{"formula": "gaseous GaF3(C2H4)⁻", "case": "doublet, rearranged, anion of: (ethylene)trifluorogallium", "xc": "ωB97X-D3(BJ)", "distance between the closest pair of gallium and fluorine atoms [Å]": 1.812, "distance between the closest pair of gallium and carbon atoms [Å]": 2.017}